Calculated properties

At the DFT-HSE06 level, BaSrSnTiO$_{6}$ (No. 25) (remark: doubtful: it includes the strain energy of another functional's geometry) shows a mixing energy relative to Ba$_{2}$SnTiO$_{6}$ and Sr$_{2}$SnTiO$_{6}$ in the P4mm structure of 4.242 meV/atom.